a-Si:H (10% H, H$_{12}$Si$_{108}$ cell), reaction Si-H + HBr → Si-Br + H2 of one molecule with one Si-H bond, at one 1.49 Å bond picked for a low transition state, with the attacked Si bonded to H at 1.49, Si at 2.32, Si at 2.32 and Si at 2.35 Å, and the leaving H to 1 Si, in the product by r2SCAN+rVV10 (remark: a learned potential made the glass) => distance from the attacked Si to the molecule's Br 2.32 Å